Computed values

- Sn4GeTe4Se (R3m): HSE06 smallest HSE06 direct gap between the first and second conduction bands near the band edge (up to 5 eV) 0.29 eV
- AlIn2N3 (Cmc21, no. 36): HSE06 smallest HSE06 direct gap between the first and second conduction bands near the band edge (up to 5 eV) 2.72 eV
- GaGeSe (R-3m): HSE06 smallest HSE06 direct gap between the first and second conduction bands near the band edge (up to 5 eV) 1.02 eV